Calculated properties

VWTe4 in R3m (cell parameters taken from WMoTe4) was studied in HSEsol, where its net spin moment equals 0.2 Bohr magnetons per atom.